B2GP-PLYP-D3(BJ)//ωB97X-D3(BJ) run on gas-phase dissociative electron attachment e⁻ + Si(nPr) → Si⁻ + nPr (remark: not checked against measurements) finished: thermochemical reaction threshold ΔE(0 K) = 1.52 eV
r2SCAN-D4/SMD//B3LYP-D4 with 12 explicit outer waters run on ionization equilibrium [VO(C6H5O2)(OH)(H2O)2]⁺ ⇌ H⁺ + [VO(C6H5O2)(OH)2] + H2O in aqueous media, ligand, in any protonation state: catecholate (remark: the same calculation in ωB97M-V/SMD missed its lab check; the method's mean absolute error on like measurements is 2.6 log units) finished: acid dissociation exponent at 25 °C = 2.1
optB88-vdW//rev-vdW-DF2 run on net ALD reaction TiBr4(g) + 6 SiH4(g) → TiSi2(s) + 6 H2(g) + 4 SiH3Br(g) (remark: this method missed its lab check, putting depositions too far uphill) finished: ZPE-uncorrected reaction energy (electronic energies only) = 0.43 eV, free energy of reaction, ΔGr, at 200 °C and a partial pressure of 1 bar for each gas = -1.27 eV, free energy of reaction, ΔGr, at 300 °C and a partial pressure of 1 bar for each gas = -1.59 eV, free energy of reaction, ΔGr, at 400 °C and a partial pressure of 1 bar for each gas = -1.93 eV
r2SCAN + transition-state theory with r2SCAN vibrations run on ZrSi2 (zirconium disilicide) (No. 63), Si_i defect (remark: this method missed its lab check on diffusion in compounds) finished: base-10 logarithm of the a-axis defect diffusivity in cm²/s at 300 °C = -9.4
CCSD(T)//ωB97X-D3(BJ) run on the gas-phase protolysis Zn(C2H5)2 + CH3OH → Zn(C2H5)(CH3O) + C2H6 finished: heat of reaction ΔH at 298 K = -68.9 kJ/mol
ωB97M-V//ωB97X-D3(BJ) run on gaseous Ru(iPrCp), name: (isopropylcyclopentadienyl)ruthenium (remark: not checked against measurements; a ground state's spin is unsure) finished: adiabatic electron affinity = 0.40 eV, anion VDE = 0.36 eV
ωB97M-V//PBE0-D3(BJ) run on gaseous Ir(thd)(cod), cod: 1,5-cyclooctadiene, thd: 2,2,6,6-tetramethyl-3,5-heptanedionato finished: ground-state spin multiplicity = 1
HSE06-D3(BJ)//r2SCAN+rVV10 run on (0001) surface of fluorinated α-Al2O3, 15.3 F atoms/nm², ligand transfer F* + BCl3 → Cl* + BFCl2, which hands Cl to a top Al atom (originally bonded to 3 O and 3 F; already with 2 Cl in place of as many F), 1.37 nm² surface cell (remark: not checked against measurements; a surface atom is also pulled from its site; the product has a lower form) finished: net reaction energy including product desorption, relative to the separated reactants = 1.25 eV, E_des of the gaseous product = 0.07 eV
transition-state theory on rev-vdW-DF2//r2SCAN+rVV10 run on bare Ru(0001) surface, reaction Ru(tmm)(CO)3 → C7H5O3Ru* + H* (by C-H scission; Ru(tmm)(CO)3 = tricarbonyl(trimethylenemethane)ruthenium) at a full inhibitor layer of (dimethylamino)trimethylsilane (bound by SiMe3(NMe2) → SiC5H14N* + ½ H2; 1.9 per nm²), in-plane cell area 1.57 nm², pressure of the gas 10 Pa (remark: not checked against measurements; from a constrained structure, not a true saddle; the inhibitors move aside, over an unknown barrier; the rate leaves out the wait in a deeper state, so may be far too fast; the top may be a constrained point on the way into the layer; with estimated vibrations) finished: log10 of the surface reaction rate constant relative to the adsorbed state, k in s⁻¹, T = 250 °C = 1.2
transition-state theory on rev-vdW-DF2//r2SCAN+rVV10 run on a-SiO2 (4.1 OH/nm²), reaction O-H* + Ru(EtCp)2 → O-Ru(EtCp)* + EtCpH (Ru(EtCp)2 = bis(ethylcyclopentadienyl)ruthenium) at a full inhibitor layer of 1,3-dimethylimidazol-2-ylidene (bound by IMe + H* → C5H9N2*; 0.7 per nm²), in-plane cell area 1.45 nm², pressure of the gas 10 Pa (remark: not checked against measurements; one patch of a glass that a learned potential made; the product can fall back, so it assumes a further step that takes 1 s; the slab has a lower form; with estimated vibrations) finished: log10 of the site-normalized net reaction rate in s⁻¹ at 150 °C, with competing channels neglected = -18.8, log10 of the site-normalized net reaction rate in s⁻¹ at 250 °C, with competing channels neglected = -16.5, log10 of the site-normalized net reaction rate in s⁻¹ at 350 °C, with competing channels neglected = -13.6
r2SCAN+rVV10//rev-vdW-DF2 run on SiH2Br2 adsorbed on Mo(111) (remark: the same calculation in rev-vdW-DF2 missed its lab check on binding energies; some starts fell apart, so it may be short-lived) finished: ΔG_ads (harmonic approximation, 200 °C, 10 Pa) = 0.19 eV, ΔG_ads (harmonic approximation, 300 °C, 10 Pa) = 0.43 eV, ΔG_ads (harmonic approximation, 400 °C, 10 Pa) = 0.67 eV
HSE06 ΔSCF on r2SCAN geometries run on rhombohedral lanthanum aluminate (No. 167), F_O defect, charge +1, atom: Al with 5 O at 1.82 to 1.88 Å and 1 F at 2.02 Å, 2.0 Å from the defect (remark: such values missed their lab check, which had only other elements) finished: ΔEB(Al 2p) relative to the perfect crystal = 0.42 eV
PBEsol (partly with r2SCAN force constants) + T-matrix and Boltzmann transport run on BN (boron nitride) (No. 216), Na_B defect, defect charge +1, spin moment 3 μB, concentration 1·10²⁰ cm⁻³, RTA solution at T = 300 K, neglecting scattering by free electrons and holes (remark: the same calculation in r2SCAN missed its lab check on dopants that give free carriers; the defect's scattering is probably a little low; leaves out scattering by the defect's spin or reorientation; from a small supercell, whose images affect the defect strongly) finished: frequency below which phonons contribute 50% of κL = 11 THz, phonon mean free path ℓ at which the normalised accumulated κ is 50% = 110 nm
r2SCAN+rVV10//rev-vdW-DF2 run on Mo5Si3 (pentamolybdenum trisilicide) (No. 140), (110)-oriented surface, outer planes as cut: Mo2Si2/Mo2/Si/Mo2 at depths of 0.0/1.4/2.3/2.4 Å, axes: 9.7 × 9.7 × 4.9 Å (remark: not checked against measurements) finished: specific surface energy (at mid-range chemical potentials) = 2.9 J/m2
RPBE on rescaled r2SCAN geometries run on V (vanadium) (No. 229), O bound to a monovacancy (remark: not checked against measurements; run without spin, though r2SCAN would give the crystal moments) finished: base-10 logarithm of the number of vacancies per host atom needed to bind half of the oxygen atoms at 100 °C = -6.7, base-10 logarithm of the number of vacancies per host atom needed to bind half of the oxygen atoms at 400 °C = -3.8, base-10 logarithm of the number of vacancies per host atom needed to bind half of the oxygen atoms at 800 °C = -2.5
RPBE-D3//r2SCAN+rVV10 run on Sn(NMe2)4 adsorbed on bare Ge(100), with buckled dimers (p(2×2)), coverage 0.78 per nm², reacted: split into SnC6H18N3 (on Ge) and C2H6N (on Ge), 1 Sn-N bond opened (remark: the same calculation in r2SCAN+rVV10 missed its lab check; other products may be lower) finished: energy of reactive adsorption from the gas phase, negative for exothermic adsorption = -3.47 eV